Relaxed structures from a DFT study of these cases, among others:
- the reaction AlBr* + F* + HBr(g) → AlBr2* + HF(g) at a top Al atom (originally bonded to 3 F and 3 O) on fluorinated α-Al2O3(0001), with 10.2 F per nm²
- the reaction AlBr2* + F* → Al vacancy + AlFBr2(g) at a top Al atom (originally bonded to 3 F and 3 O) on fluorinated α-Al2O3(0001), with 10.2 F per nm²
- the reaction Al* + 3 F* → Al vacancy + AlF3(g) at a top Al atom (originally bonded to 3 F and 3 O) on fluorinated α-Al2O3(0001), with 10.2 F per nm²
- the reaction Al* + 3 F* + 2 HBr(g) → Al vacancy + AlFBr2(g) + 2 HF(g) at a top Al atom (originally bonded to 3 F and 3 O) on fluorinated α-Al2O3(0001), with 10.2 F per nm²
- gaseous AlFBr2
- the reaction AlBr* + F* + SiBr4(g) → AlBr2* + SiFBr3(g) at a top Al atom (originally bonded to 3 F and 3 O) on fluorinated α-Al2O3(0001), with 10.2 F per nm²
- the reaction Al* + 3 F* + 2 SiBr4(g) → Al vacancy + AlFBr2(g) + 2 SiFBr3(g) at a top Al atom (originally bonded to 3 F and 3 O) on fluorinated α-Al2O3(0001), with 10.2 F per nm²
- a top Al atom (originally bonded to 3 F and 3 O) carrying 1 Br (the surface has 1 F fewer) on fluorinated α-Al2O3(0001), with 10.2 F per nm²

They can include metastable forms and reference structures, such as a clean host or a free molecule. Learned potentials proposed many of the starting structures, and made any amorphous part.

A slab (Al56Br2F26O70), relaxed in r2SCAN+rVV10 with the first 42 atoms held:
154
Lattice="12.5758 0 0 -6.2879 10.891 0 0 0 30" pbc="T T F"
F 8.126 1.446 6.001
F 3.639 3.002 6.001
F -0.848 4.56 6
F 7.23 6.113 6.001
F 2.74 7.672 6
F -1.755 9.225 6
F 6.331 10.783 6
Al 0.031 0.167 7.603
Al 8.114 1.724 7.604
Al 3.624 3.28 7.603
Al -0.867 4.836 7.604
Al 7.217 6.391 7.604
Al 2.726 7.947 7.604
Al -1.766 9.503 7.603
F 8.436 0.029 8.319
F 3.944 1.584 8.319
F -0.547 3.14 8.318
F 7.538 4.697 8.318
F 3.046 6.253 8.318
F -1.445 7.808 8.318
F 6.639 9.364 8.318
O 11.106 0.622 8.385
O 1.325 1.072 8.357
O 6.614 2.178 8.385
O 9.409 2.628 8.357
O 2.123 3.734 8.385
O 4.918 4.184 8.357
O -2.368 5.29 8.385
O 0.427 5.74 8.357
O 5.716 6.846 8.385
O -4.065 7.295 8.357
O 1.225 8.402 8.385
O 4.02 8.852 8.357
O -3.267 9.957 8.384
O -0.472 10.407 8.357
Al 5.508 1.033 9.221
Al 1.017 2.589 9.221
Al 9.102 4.145 9.221
Al 4.61 5.701 9.221
Al 0.118 7.257 9.221
Al -4.372 8.813 9.221
Al 3.712 10.369 9.221
Al 2.67 0.477 9.543
Al 10.749 2.029 9.536
Al 1.77 5.134 9.545
Al -2.728 6.694 9.539
Al 5.359 8.246 9.537
Al 0.867 9.808 9.539
Al 6.246 3.58 9.552
O 4.299 0.11 10.473
O 6.818 0.518 10.493
O 9.609 0.905 10.469
O -0.207 1.674 10.455
O 2.325 2.086 10.489
O 5.121 2.451 10.486
O 7.879 3.227 10.47
O 10.408 3.648 10.49
O 0.629 4.013 10.473
O 3.386 4.779 10.465
O 5.92 5.193 10.477
O 8.715 5.57 10.478
O -1.111 6.336 10.468
O 1.42 6.754 10.484
O 4.221 7.122 10.464
O 6.992 7.885 10.462
O -3.063 8.303 10.487
O -0.269 8.686 10.472
O 2.495 9.442 10.466
O 5.019 9.859 10.474
O -4.752 10.236 10.457
Al 0.027 0.016 11.266
Al 8.083 1.571 11.296
Al 3.602 3.124 11.343
Al -0.878 4.682 11.291
Al 7.188 6.229 11.296
Al 2.713 7.775 11.295
Al -1.784 9.355 11.288
Al 0.906 2.601 11.832
Al 8.95 4.172 11.817
Al 4.46 5.687 11.824
Al -0.002 7.254 11.81
Al -4.484 8.803 11.813
Al 3.589 10.346 11.79
Al 5.368 1.053 11.864
O 11.18 0.484 12.587
O 1.075 0.95 12.626
O 9.201 2.522 12.629
O 4.698 4.058 12.625
O 0.192 5.61 12.62
O 5.765 6.733 12.608
O -1.5 7.929 12.649
O 1.281 8.303 12.624
O 3.796 8.7 12.635
O 6.57 9.459 12.598
O -3.192 9.854 12.612
O 8.398 0.144 12.661
O 3.85 1.671 12.681
O 6.702 2.043 12.662
O -0.634 3.232 12.663
O 2.187 3.613 12.651
O 7.455 4.805 12.686
O -2.335 5.152 12.704
O 2.953 6.359 12.661
O 8.31 7.142 12.651
O -0.673 10.29 12.708
Al 10.786 2.05 13.424
Al 5.437 8.331 13.538
Al 0.96 9.892 13.533
Al 2.651 0.551 13.603
Al 6.254 3.659 13.643
Al -2.639 6.824 13.581
Al 1.817 5.202 13.653
Al 8.066 1.597 13.912
Al -0.924 4.687 13.894
Al 7.069 6.253 13.883
Al 2.597 7.779 13.89
Al -1.884 9.347 13.879
Al 6.235 10.823 13.856
Al 3.501 3.092 13.976
F 7.007 0.399 14.712
F 5.084 2.737 14.73
F 0.584 4.286 14.73
O 1.47 6.695 14.742
O 6.783 7.79 14.706
O -3.011 8.242 14.717
O 5.054 9.724 14.662
F -2.251 10.821 14.732
O 9.652 1.172 14.847
O -0.43 1.42 14.846
O 2.411 1.96 14.793
O 7.677 3.104 14.77
O 3.192 4.661 14.776
O 5.996 5.141 14.766
O -1.332 6.198 14.774
F 4.148 7.243 14.812
F -0.334 8.839 14.82
O 2.278 9.321 14.77
O -4.841 10.515 14.842
O 10.555 3.487 14.852
F 8.641 5.694 14.927
Al 3.58 10.327 15.327
Al 8.938 4.034 15.436
Al 4.479 5.55 15.523
Al -0.034 7.118 15.511
Al -4.543 8.812 15.452
Al 1.169 1.407 15.874
Al 10.977 2.105 16.087
F -0.097 2.6 16.85
F 4.472 5.81 17.139
F -0.058 7.344 17.129
F -4.545 8.661 17.087
F 1.592 0.77 17.33
Br 10.502 0.071 17.523
Br 9.423 3.535 17.631

A slab (Al56Br2F26O70), relaxed in r2SCAN+rVV10 with the first 42 atoms held:
154
Lattice="12.5758 0 0 -6.2879 10.891 0 0 0 30" pbc="T T F"
F 8.126 1.446 6.001
F 3.639 3.002 6.001
F -0.848 4.56 6
F 7.23 6.113 6.001
F 2.74 7.672 6
F -1.755 9.225 6
F 6.331 10.783 6
Al 0.031 0.167 7.603
Al 8.114 1.724 7.604
Al 3.624 3.28 7.603
Al -0.867 4.836 7.604
Al 7.217 6.391 7.604
Al 2.726 7.947 7.604
Al -1.766 9.503 7.603
F 8.436 0.029 8.319
F 3.944 1.584 8.319
F -0.547 3.14 8.318
F 7.538 4.697 8.318
F 3.046 6.253 8.318
F -1.445 7.808 8.318
F 6.639 9.364 8.318
O 11.106 0.622 8.385
O 1.325 1.072 8.357
O 6.614 2.178 8.385
O 9.409 2.628 8.357
O 2.123 3.734 8.385
O 4.918 4.184 8.357
O -2.368 5.29 8.385
O 0.427 5.74 8.357
O 5.716 6.846 8.385
O -4.065 7.295 8.357
O 1.225 8.402 8.385
O 4.02 8.852 8.357
O -3.267 9.957 8.384
O -0.472 10.407 8.357
Al 5.508 1.033 9.221
Al 1.017 2.589 9.221
Al 9.102 4.145 9.221
Al 4.61 5.701 9.221
Al 0.118 7.257 9.221
Al -4.372 8.813 9.221
Al 3.712 10.369 9.221
Al 2.673 0.477 9.539
Al 10.747 2.032 9.536
Al 6.252 3.583 9.55
Al 1.765 5.134 9.549
Al -2.728 6.693 9.54
Al 5.359 8.244 9.536
Al 0.866 9.806 9.54
O 4.299 0.108 10.472
O 6.817 0.521 10.498
O 9.612 0.903 10.469
O -0.203 1.672 10.46
O 2.326 2.084 10.491
O 5.127 2.452 10.481
O 7.881 3.225 10.466
O 10.412 3.642 10.487
O 0.625 4.011 10.481
O 3.386 4.777 10.466
O 5.916 5.197 10.475
O 8.715 5.571 10.473
O -1.109 6.338 10.469
O 1.418 6.749 10.482
O 4.22 7.123 10.464
O 6.988 7.891 10.459
O -3.063 8.309 10.484
O -0.27 8.686 10.474
O 2.494 9.441 10.463
O 5.019 9.859 10.478
O -4.751 10.242 10.463
Al 0.025 0.018 11.257
Al 8.09 1.574 11.303
Al 3.611 3.126 11.328
Al -0.893 4.687 11.314
Al 7.188 6.229 11.301
Al 2.708 7.771 11.288
Al -1.78 9.35 11.288
Al 0.902 2.611 11.83
Al 8.947 4.179 11.823
Al 4.468 5.688 11.827
Al -0.017 7.241 11.82
Al -4.486 8.798 11.806
Al 3.584 10.346 11.788
Al 5.394 1.053 11.853
O 11.182 0.497 12.587
O 9.192 2.525 12.624
O 4.704 4.056 12.628
O 0.197 5.6 12.632
O 5.769 6.738 12.615
O 8.302 7.159 12.63
O 1.273 8.294 12.614
O 3.794 8.7 12.632
O 6.578 9.467 12.616
O -3.202 9.856 12.619
O 8.395 0.143 12.653
O 1.081 0.959 12.654
O 3.875 1.676 12.658
O 6.709 2.048 12.673
O -0.633 3.223 12.682
O 2.193 3.602 12.658
O 7.438 4.806 12.652
O -2.305 5.143 12.67
O 2.953 6.351 12.657
O -1.521 7.919 12.662
O -0.679 10.285 12.706
Al 10.757 2.076 13.417
Al 2.705 0.561 13.534
Al 5.436 8.316 13.542
Al 0.959 9.893 13.517
Al -2.674 6.784 13.62
Al 6.3 3.672 13.669
Al 1.807 5.192 13.655
Al 6.198 10.824 13.834
Al 8.061 1.622 13.933
Al 3.556 3.124 13.943
Al -0.956 4.67 13.935
Al 7.106 6.249 13.893
Al 2.587 7.759 13.873
Al -1.884 9.321 13.882
F 7.012 0.394 14.71
F 5.109 2.739 14.729
F 0.581 4.259 14.744
F 8.704 5.703 14.682
O 1.475 6.68 14.744
O 6.791 7.795 14.726
O -3.031 8.256 14.743
O 2.249 9.291 14.749
O 5.052 9.722 14.656
F -2.262 10.808 14.722
O 9.658 1.115 14.803
O 2.502 1.949 14.779
O 7.716 3.124 14.804
O 3.199 4.661 14.778
O 6.001 5.155 14.761
O -1.319 6.207 14.778
F 4.154 7.252 14.8
F -0.345 8.835 14.829
O -0.462 1.458 14.874
O 10.531 3.503 14.917
O -4.881 10.58 14.916
Al 3.55 10.27 15.308
Al 4.489 5.558 15.523
Al -0.023 7.118 15.514
Al -4.553 8.814 15.472
Al 1.167 1.385 15.653
Al 8.881 4.035 15.748
Al 10.789 2.008 16.057
F 9.515 2.757 16.976
F 8.52 5.042 17.006
F 4.43 5.837 17.134
F -0.023 7.345 17.133
F -4.585 9.027 17.106
Br 4.059 10.768 17.52
Br 0.333 2.38 17.585

A slab (Al56Br2F26O70), relaxed in r2SCAN+rVV10 with the first 42 atoms held:
154
Lattice="12.5758 0 0 -6.2879 10.891 0 0 0 30" pbc="T T F"
F 8.126 1.446 6.001
F 3.639 3.002 6.001
F -0.848 4.56 6
F 7.23 6.113 6.001
F 2.74 7.672 6
F -1.755 9.225 6
F 6.331 10.783 6
Al 0.031 0.167 7.603
Al 8.114 1.724 7.604
Al 3.624 3.28 7.603
Al -0.867 4.836 7.604
Al 7.217 6.391 7.604
Al 2.726 7.947 7.604
Al -1.766 9.503 7.603
F 8.436 0.029 8.319
F 3.944 1.584 8.319
F -0.547 3.14 8.318
F 7.538 4.697 8.318
F 3.046 6.253 8.318
F -1.445 7.808 8.318
F 6.639 9.364 8.318
O 11.106 0.622 8.385
O 1.325 1.072 8.357
O 6.614 2.178 8.385
O 9.409 2.628 8.357
O 2.123 3.734 8.385
O 4.918 4.184 8.357
O -2.368 5.29 8.385
O 0.427 5.74 8.357
O 5.716 6.846 8.385
O -4.065 7.295 8.357
O 1.225 8.402 8.385
O 4.02 8.852 8.357
O -3.267 9.957 8.384
O -0.472 10.407 8.357
Al 5.508 1.033 9.221
Al 1.017 2.589 9.221
Al 9.102 4.145 9.221
Al 4.61 5.701 9.221
Al 0.118 7.257 9.221
Al -4.372 8.813 9.221
Al 3.712 10.369 9.221
Al 2.674 0.478 9.538
Al 10.747 2.034 9.537
Al 6.251 3.582 9.549
Al -2.726 6.692 9.54
Al 5.358 8.244 9.535
Al 0.867 9.807 9.54
Al 1.762 5.132 9.554
O 4.301 0.108 10.471
O 6.817 0.521 10.496
O 9.612 0.903 10.469
O -0.205 1.674 10.463
O 2.324 2.084 10.49
O 5.126 2.452 10.48
O 7.881 3.224 10.463
O 10.413 3.643 10.49
O 0.62 4.01 10.49
O 3.382 4.777 10.467
O 5.915 5.197 10.471
O 8.718 5.57 10.472
O -1.109 6.337 10.474
O 1.418 6.751 10.488
O 4.218 7.123 10.465
O 6.989 7.891 10.453
O -3.06 8.31 10.482
O -0.266 8.685 10.476
O 2.494 9.44 10.464
O 5.019 9.858 10.476
O -4.749 10.242 10.459
Al 0.027 0.015 11.251
Al 8.09 1.574 11.3
Al 3.608 3.124 11.328
Al -0.896 4.69 11.331
Al 7.188 6.228 11.291
Al 2.71 7.772 11.296
Al -1.776 9.349 11.286
Al 0.894 2.612 11.838
Al 8.947 4.177 11.821
Al 4.463 5.688 11.826
Al -0.008 7.239 11.826
Al -4.48 8.797 11.8
Al 3.582 10.346 11.786
Al 5.392 1.052 11.851
O 8.392 0.143 12.649
O 11.183 0.49 12.586
O 1.082 0.956 12.648
O 9.193 2.53 12.623
O 4.698 4.057 12.625
O 7.432 4.806 12.639
O 0.196 5.598 12.644
O 5.769 6.738 12.605
O 8.306 7.159 12.618
O 1.279 8.3 12.631
O 3.796 8.702 12.635
O 6.583 9.464 12.601
O -3.195 9.854 12.613
O 3.873 1.676 12.656
O 6.706 2.051 12.667
O -0.644 3.218 12.712
O 2.186 3.602 12.663
O -2.304 5.133 12.682
O 2.952 6.355 12.663
O -1.513 7.918 12.66
O -0.675 10.287 12.706
Al 10.749 2.056 13.431
Al 2.707 0.557 13.531
Al 5.446 8.315 13.528
Al 0.965 9.899 13.53
Al -2.665 6.786 13.608
Al 6.288 3.676 13.657
Al 1.8 5.195 13.663
Al 6.212 10.821 13.823
Al 8.054 1.635 13.925
Al 3.544 3.121 13.946
Al 7.103 6.248 13.876
Al 2.595 7.766 13.89
Al -1.878 9.322 13.878
Al -0.972 4.649 13.976
F 8.712 5.702 14.636
O 5.078 9.708 14.645
F 7.013 0.402 14.711
F 5.103 2.742 14.725
O 5.998 5.158 14.749
O 6.8 7.789 14.714
O -3.02 8.25 14.734
F -2.256 10.807 14.719
O 9.642 1.128 14.762
O 2.494 1.94 14.776
O 7.706 3.14 14.789
F 0.576 4.262 14.768
O 3.196 4.66 14.778
O -1.322 6.205 14.786
O 1.477 6.687 14.754
F 4.158 7.248 14.805
F -0.332 8.84 14.824
O 2.28 9.309 14.78
O -0.458 1.453 14.874
O -4.866 10.561 14.892
O 10.503 3.493 15.026
Al 3.6 10.302 15.283
Al 4.489 5.554 15.522
Al -0.026 7.118 15.519
Al -4.542 8.801 15.463
Al 1.18 1.341 15.662
Al 8.834 4.101 15.728
Al 10.785 1.895 16.099
F 10.531 0.094 16.763
F 8.397 5.177 16.915
F 4.432 5.821 17.134
F -0.029 7.371 17.134
F -4.564 9.016 17.096
Br 0.396 2.034 17.697
Br 9.32 2.6 17.757
